DFT results

r²SCAN+rVV10 predicts that CsCe(CO3)2 in C2/c has a ΔEf of -2.3 eV/atom.
HSE06 predicts that BaMnO2 in Imma has a calculated minimum direct energy gap of 2.10 eV and a calculated band gap including spin-orbit coupling of 1.58 eV.